With r2SCAN, we obtain for Ta<sub>2</sub>NbIr (Fm-3m) a calculated density of 16.14 g/cm^3, an energy above the convex hull of competing phases of 80 meV/atom, a cohesive energy per atom of 7.77 eV per atom and a DOS at the Fermi level of 0.27 per eV per atom.
Calculations on CaZnSiO4·H2O (Cc) with PBEsol yield a calculated density of 3.38 g/cm^3 and an energy above the convex hull of competing phases of -4 meV/atom. Experimentally, it has a density of 3.33 g/cm³ (clinohedrite, measured specific gravity).
With r2SCAN+U, we obtain for ZnCo<sub>7</sub>B<sub>16</sub>O<sub>32</sub> (C2) a calculated density of 4.37 g/cm^3 and an energy above the convex hull of competing phases of 48 meV/atom.
Calculations on Na3GeO3(NH2) (P-1) with r2SCAN yield a calculated density of 3.01 g/cm^3, an energy above the convex hull of competing phases of 14 meV/atom and a cohesive energy per atom of 3.87 eV per atom.
With r2SCAN, we obtain for Ca3(PO4)2 (R-3m) (no spin) a calculated density of 3.48 g/cm^3 and a cohesive energy per atom of 5.87 eV per atom. Experimentally, Ca3(PO4)2 (phase not stated) has a cohesive energy of 7278 kJ/mol (298 K, enthalpy of atomisation at 298.15 K). Experimentally, Ca3(PO4)2 (γ (tuite structure), R-3m) has a density of 3.462 g/cm³ (synthetic, directly measured density).
With r2SCAN, we obtain for Hf<sub>14</sub>ZrOsO<sub>32</sub> (P1) a calculated density of 9.92 g/cm^3, an energy above the convex hull of competing phases of 38 meV/atom and a cohesive energy per atom of 7.63 eV per atom.
With r2SCAN+rVV10, we obtain for Tl<sub>2</sub>Pd<sub>3</sub>S<sub>4</sub> (Fmmm) a calculated density of 7.25 g/cm^3, an energy above the convex hull of competing phases of 21 meV/atom and a cohesive energy per atom of 3.81 eV per atom.
Calculations on rock-salt ScS (Fm-3m) with PBEsol yield a calculated density of 3.75 g/cm^3, an energy above the convex hull of competing phases of 19 meV/atom and a DOS at the Fermi level of 0.50 per eV per atom. Measurements on it find a density of 3.66 g/cm³ (x-ray).
Calculations on MgTiRh (P4/nmm) with r2SCAN yield a calculated density of 5.98 g/cm^3, an energy above the convex hull of competing phases of -2 meV/atom, a cohesive energy per atom of 4.54 eV per atom and a DOS at the Fermi level of 0.50 per eV per atom.
With r2SCAN, we obtain for PtAlSi (F-43m) a calculated density of 8.53 g/cm^3, an energy above the convex hull of competing phases of -31 meV/atom, a cohesive energy per atom of 5.44 eV per atom and a DOS at the Fermi level of 0.30 per eV per atom.
With r2SCAN, we obtain for Sr<sub>3</sub>Ga<sub>2</sub>O<sub>6</sub> (P2<sub>1</sub>/c) a calculated density of 4.63 g/cm^3, an energy above the convex hull of competing phases of 79 meV/atom and a cohesive energy per atom of 5.14 eV per atom.
With r2SCAN, we obtain for PtAl<sub>16</sub>Ti<sub>7</sub>O<sub>40</sub> (Fmm2) a calculated density of 4.07 g/cm^3, an energy above the convex hull of competing phases of 43 meV/atom and a cohesive energy per atom of 6.42 eV per atom.
With r2SCAN+rVV10, we obtain for ZrAsS (Immm) a calculated density of 5.72 g/cm^3, an energy above the convex hull of competing phases of -55 meV/atom, a cohesive energy per atom of 5.48 eV per atom and a DOS at the Fermi level of 0.19 per eV per atom.
Calculations on A15 V<sub>3</sub>Ge (Pm-3n) with PBEsol yield a calculated density of 7.19 g/cm^3, an energy above the convex hull of competing phases of -66 meV/atom and a DOS at the Fermi level of 1.83 per eV per atom.
Calculations on Ba<sub>3</sub>SnP<sub>3</sub> (P2<sub>1</sub>/c) with r2SCAN+rVV10 yield a calculated density of 4.70 g/cm^3, an energy above the convex hull of competing phases of -12 meV/atom and a cohesive energy per atom of 4.09 eV per atom.
Calculations on Ti<sub>3</sub>NbAl<sub>2</sub>C<sub>2</sub> (P3m1) with r2SCAN yield a calculated density of 4.66 g/cm^3, an energy above the convex hull of competing phases of 7 meV/atom, a cohesive energy per atom of 6.12 eV per atom and a DOS at the Fermi level of 0.33 per eV per atom.